Simulation summary

Ir3AgCu4 (Cm) (+0.5% biaxial strain in the (001) plane) was studied in r²SCAN, where its DOS within ~0.2 eV of E_F equals 1.014 states/eV per atom, its strain energy per atom equals 0.591 meV per atom and its average in-plane stress (tensile positive) equals 1.350 GPa.
Within SCAN+rVV10, Sc2NbB6 (P6/mmm) (+5.4% shear strain between [11-20] and [1-100]) is found to have a DOS within ~0.2 eV of E_F of 0.177 states/eV per atom, a strain energy per atom of 23.14 meV per atom and a shear stress of 14.51 GPa.
Within r²SCAN, PtAu (R-3m) is found to have a DOS within ~0.2 eV of E_F of 0.516 states/eV per atom and an average electron speed at the Fermi level of 7.197 10⁵ m/s.
Within GGA-PBEsol, NbW8 (I4/mmm) (-3% biaxial strain in the (001) plane) is found to have a DOS within ~0.2 eV of E_F of 0.405 states/eV per atom, a strain energy per atom of 54.33 meV per atom and an average in-plane stress (tensile positive) of -18.52 GPa.
LaNi2AsN (Cmcm) was studied in GGA-PBEsol, where its DOS within ~0.2 eV of E_F equals 0.698 states/eV per atom.
Within GGA-PBEsol, Ni5GaAs (P4/mmm) is found to have a DOS within ~0.2 eV of E_F of 0.216 states/eV per atom, a G_H of 85.46 GPa, a Young's modulus (Voigt–Reuss–Hill average) of 223.7 GPa, an elastic constant C11 of 280.4 GPa, an elastic constant C12 of 139.4 GPa and an elastic constant C13 of 160.9 GPa.
CrIr3 (Pm-3m) (+0.75% uniaxial strain along [111]) was studied in DFT-LDA, where its DOS within ~0.2 eV of E_F equals 0.737 states/eV per atom, its average electron speed at the Fermi level equals 5.610 10⁵ m/s, its spin polarisation in the vicinity of the Fermi level equals 34.67 %, its largest local spin magnetic moment μ_spin equals 1.341 Bohr magnetons, its strain energy per atom equals 1.615 meV per atom and its longitudinal stress in uniaxial tension (+) or compression (−) equals 5.226 GPa.
Within LDA+SOC, MnGaGe (P4/nmm) (+2.4% biaxial strain in the (001) plane) is found to have a DOS within ~0.2 eV of E_F of 0.813 states/eV per atom, a largest local spin magnetic moment μ_spin of 1.540 Bohr magnetons and a magnitude of the largest atomic orbital magnetic moment of 0.024 Bohr magnetons. Experimentally, unstrained MnGaGe (Cu2Sb type, P4/nmm) has an ordered moment of 1.66 μB (for Mn, M(I) site).